Simulation summary

Task: estimate the DFT-r2SCAN result for Mg2PtSn2 [C2/m, No. 12].
Answer: elastic constant C44 3.2 GPa, elastic constant C55 30.6 GPa, elastic constant C66 22.8 GPa, elastic constant C15 -2.7 GPa, elastic constant C25 -5.7 GPa and elastic constant C35 -6.1 GPa